- the reaction Al(CH3)2* + RhCl3* → Al(CH3)2Cl* + RhCl2* on Al/Rh-terminated RhAl(110): rev-vdW-DF2 (remark: this method missed its lab check; close to its periodic image, so may depend on the cell's size; no saddle, as the path falls straight to the products) ΔE_max of the proposed path vs. separately adsorbed reactants 0.03 eV
- dmap* + HCOOH* → Hdmap* + HCOO* on Cu(111), Hdmap: 1-dimethylamino-2-propanol, dmap: 1-dimethylamino-2-propoxide: RPBE//rev-vdW-DF2 (remark: no saddle, as the path falls straight to the products) ΔE_max of the proposed path vs. separately adsorbed reactants 0.06 eV
- reaction H2* + Br* → HBr* + H* on Sc/Si-terminated ScSi(010) (axes c < a < b): RPBE//rev-vdW-DF2 (remark: probably too high; no saddle, and the path may rise further) ΔE_max of the proposed path vs. separately adsorbed reactants 2.11 eV